First-principles data

Sn$_{5}$Si$_{7}$ in P3m1, #156 by MACE-MPA-0 (machine-learned potential) → VRH shear modulus G 26.60 GPa, Hill Young's modulus E$_{H}$ 70.33 GPa, elastic stiffness constant C$_{11}$ 100.5 GPa, elastic stiffness constant C$_{12}$ 52.77 GPa, elastic stiffness constant C$_{13}$ 39.34 GPa, elastic stiffness constant C$_{33}$ 129.3 GPa
ZnIn2SiO6 in P-6m2 by MACE-MPA-0 (machine-learned potential) → VRH shear modulus G 31.20 GPa, Hill Young's modulus E$_{H}$ 83.43 GPa, elastic stiffness constant C$_{11}$ 194.9 GPa, elastic stiffness constant C$_{12}$ 150.5 GPa, elastic stiffness constant C$_{13}$ 60.00 GPa, elastic stiffness constant C$_{33}$ 60.58 GPa
CoPt in Imm2, #44 by MACE-MPA-0 (machine-learned potential) → VRH shear modulus G 105.5 GPa, Hill Young's modulus E$_{H}$ 276.0 GPa [experiment: CoPt (phase not stated): Young's modulus 196.13 GPa (tempered after quenching, partly ordered)]
InBeN in P2$_{1}$/c, #14 by PET-MAD-S 1.6 (machine-learned potential) → VRH shear modulus G 43.27 GPa, Hill Young's modulus E$_{H}$ 107.1 GPa, ν (Hill average) 0.237, longitudinal wave speed c$_{L}$ in a polycrystal 4.749 km/s, isotropic aggregate V$_{S}$ 2.787 km/s, Debye temperature (elastic) 384.5 K
cadmium gallate in I-4, #82 by MACE-MPA-0 (machine-learned potential) → VRH shear modulus G 27.82 GPa, Hill Young's modulus E$_{H}$ 73.87 GPa, elastic stiffness constant C$_{11}$ 104.2 GPa, elastic stiffness constant C$_{12}$ 65.34 GPa, elastic stiffness constant C$_{13}$ 59.94 GPa, elastic stiffness constant C$_{33}$ 76.70 GPa
InB3P4 in P-43m by WC (remark: doubtful) → VRH shear modulus G 77.05 GPa, Hill Young's modulus E$_{H}$ 191.9 GPa, elastic stiffness constant C$_{11}$ 213.0 GPa, elastic stiffness constant C$_{12}$ 82.16 GPa, elastic stiffness constant C$_{44}$ 85.93 GPa, ν (Hill average) 0.246
Cd$_{3}$Zn$_{5}$S$_{5}$Se$_{3}$ in Cm, #8 by SevenNet-0 (machine-learned potential) → VRH shear modulus G 20.12 GPa, Hill Young's modulus E$_{H}$ 54.00 GPa
CdSb2 in Pna21 by PET-MAD-S 1.6 (machine-learned potential) → VRH shear modulus G 15.67 GPa, Hill Young's modulus E$_{H}$ 41.38 GPa, ν (Hill average) 0.321, longitudinal wave speed c$_{L}$ in a polycrystal 3.281 km/s, isotropic aggregate V$_{S}$ 1.685 km/s, Debye temperature (elastic) 170.6 K
MnFeCo6 in Fm-3m by PET-OMat-S (machine-learned potential) → VRH shear modulus G 76.67 GPa, Hill Young's modulus E$_{H}$ 185.3 GPa, elastic stiffness constant C$_{11}$ 158.0 GPa, elastic stiffness constant C$_{12}$ 79.77 GPa, elastic stiffness constant C$_{44}$ 120.0 GPa, ν (Hill average) 0.208
TaW$_{2}$SiGe$_{5}$ in Cm, #8 by PET-MAD-S 1.6 (machine-learned potential) → VRH shear modulus G 137.1 GPa, Hill Young's modulus E$_{H}$ 322.3 GPa, ν (Hill average) 0.175, longitudinal wave speed c$_{L}$ in a polycrystal 5.505 km/s, isotropic aggregate V$_{S}$ 3.454 km/s, Debye temperature (elastic) 458.2 K
Au$_{3}$In$_{4}$Sn$_{2}$ in P3m1, #156 by PET-OMat-S (machine-learned potential) → VRH shear modulus G 15.65 GPa, Hill Young's modulus E$_{H}$ 41.87 GPa, elastic stiffness constant C$_{11}$ 64.71 GPa, elastic stiffness constant C$_{12}$ 32.61 GPa, elastic stiffness constant C$_{13}$ 31.82 GPa, elastic stiffness constant C$_{33}$ 65.59 GPa
Pb$_{2}$GaNbO$_{6}$ in P4/mmm, #123 by MACE-MPA-0 (machine-learned potential) → VRH shear modulus G 73.53 GPa, Hill Young's modulus E$_{H}$ 191.3 GPa, elastic stiffness constant C$_{11}$ 280.0 GPa, elastic stiffness constant C$_{12}$ 104.0 GPa, elastic stiffness constant C$_{13}$ 110.6 GPa, elastic stiffness constant C$_{33}$ 235.9 GPa